DFT results

rSCAN gives Fe3Co3Ga2C [#99] a density of states within about 0.2 eV of the Fermi energy of 0.539 states/eV per atom, an electron spin polarization in an energy window around E_F of -16.75 % and a maximum site-projected spin moment of 2.806 μ_B. PBEsol gives a freestanding sheet of VSnS4 (uniaxial strain ε_yy = -2%, y in-plane and ⊥ shortest lattice vector) a density of states within about 0.2 eV of the Fermi energy of 0.410 states/eV per atom, an electron spin polarization in an energy window around E_F of 55.67 %, a maximum site-projected spin moment of 0.721 μ_B, a strain energy of 3.236 meV per atom and a uniaxial membrane stress (negative in compression) of -1.491 N/m. PBEsol predicts that AgFeO2 [#166] (+4.5% axial strain along [1-100] at fixed cross-section) has a density of states within about 0.2 eV of the Fermi energy of 0.825 states/eV per atom, a ⟨v_F⟩ of 1.309 10⁵ m/s, an electron spin polarization in an energy window around E_F of -87.58 %, a maximum site-projected spin moment of 1.053 μ_B and a uniaxial stress (tension positive) of 9.354 GPa. PBE gives Zr2V2WRe [#12] (under +4.5% shear between [010] and [100]) a density of states within about 0.2 eV of the Fermi energy of 0.791 states/eV per atom. r2SCAN predicts that Ba2SnPbO6 [#123] (remark: doubtful) has a density of states within about 0.2 eV of the Fermi energy of 0.021 states/eV per atom. PBE gives BaPd2Bi2 [P4/mmm] a density of states within about 0.2 eV of the Fermi energy of 0.510 states/eV per atom. vdW-DF gives MgLi2 [Fd-3m] a density of states within about 0.2 eV of the Fermi energy of 0.528 states/eV per atom. LDA gives SbVSe4 [#187] (+1% (0001) biaxial strain) a density of states within about 0.2 eV of the Fermi energy of 0.493 states/eV per atom, an electron spin polarization in an energy window around E_F of -27.00 % and a maximum site-projected spin moment of 1.137 μ_B. PBE gives YRu3Si2 [#191] a density of states within about 0.2 eV of the Fermi energy of 0.925 states/eV per atom. vdW-DF-cx gives NiAs-type NiTe [P63/mmc] (+1% biaxial strain in the (0001) plane) a density of states within about 0.2 eV of the Fermi energy of 0.622 states/eV per atom, a ⟨v_F⟩ of 4.846 10⁵ m/s, a strain energy of 2.152 meV per atom and an average in-plane stress (tensile positive) of 1.895 GPa. PBE predicts that TiW [#65] has a density of states within about 0.2 eV of the Fermi energy of 1.403 states/eV per atom and a ⟨v_F⟩ of 3.972 10⁵ m/s. r2SCAN predicts that Ni2Co5Pt3 [#156] has a density of states within about 0.2 eV of the Fermi energy of 0.735 states/eV per atom, an electron spin polarization in an energy window around E_F of -53.05 % and a maximum site-projected spin moment of 2.071 μ_B. r2SCAN predicts that WC [#186] has a density of states within about 0.2 eV of the Fermi energy of 0.365 states/eV per atom. LDA gives CoMn2SnO6 [#146] a density of states within about 0.2 eV of the Fermi energy of 0.462 states/eV per atom, an electron spin polarization in an energy window around E_F of 87.79 % and a maximum site-projected spin moment of 3.780 μ_B. PBE predicts that NiMn [#166] (+1.5% (0001) biaxial strain) has a density of states within about 0.2 eV of the Fermi energy of 1.637 states/eV per atom and a ⟨v_F⟩ of 2.804 10⁵ m/s. PBE gives GaAlNAs [#156] (-1.6% (0001) biaxial strain) a density of states within about 0.2 eV of the Fermi energy of 0.140 states/eV per atom. r2SCAN gives TiGa3 [Pm-3m] (on the lattice of ScGa3) a density of states within about 0.2 eV of the Fermi energy of 0.570 states/eV per atom and a ⟨v_F⟩ of 5.612 10⁵ m/s. r2SCAN predicts that BaSi [Cmcm] (at 1.5 GPa) has a density of states within about 0.2 eV of the Fermi energy of 0.237 states/eV per atom. PBE gives Ni2H [#166] (uniaxially strained by -0.5% along [0001]) a density of states within about 0.2 eV of the Fermi energy of 1.164 states/eV per atom, a ⟨v_F⟩ of 2.146 10⁵ m/s, an electron spin polarization in an energy window around E_F of -53.18 %, a maximum site-projected spin moment of 0.213 μ_B, a strain energy of 0.147 meV per atom and a uniaxial stress (tension positive) of -1.206 GPa. PBE gives RuNbO4 [#65] (under +0.75% shear between [100] and [010]) a density of states within about 0.2 eV of the Fermi energy of 0.569 states/eV per atom, an electron spin polarization in an energy window around E_F of -45.12 %, a maximum site-projected spin moment of 0.802 μ_B, a strain energy of 0.050 meV per atom and a shear stress of 0.193 GPa. AM05 gives alpha-Zr [#194] (uniaxially strained by +2% along [11-20]) a density of states within about 0.2 eV of the Fermi energy of 1.055 states/eV per atom and a ⟨v_F⟩ of 3.186 10⁵ m/s. PBE gives TiWAl2Ru2 [#44] a density of states within about 0.2 eV of the Fermi energy of 1.226 states/eV per atom. LDA gives Au4C3 [#166] a density of states within about 0.2 eV of the Fermi energy of 0.420 states/eV per atom. PBE predicts that ZrVN2 [P-3m1] (-4.5% biaxial strain in the (0001) plane) has a density of states within about 0.2 eV of the Fermi energy of 0.543 states/eV per atom and a ⟨v_F⟩ of 3.831 10⁵ m/s.